Calculated properties

GGA-PBEsol run on Al5P2AsSb2 (R3m, No. 160), ordered R3m structure with 43% unlike-atom pairs finished: energy relative to the R3m order with 29% unlike pairs = 1.411 meV/atom